InCrSe3 in Cmc2_1, #36 / r2SCAN+rVV10 shifted to the HSE06 gap / a-axis refractive index at 589 nm 4.13 / index of refraction along b at a wavelength of 589 nm 3.85 / refractive index n in the crystallographic c direction at λ = 589 nm 4.08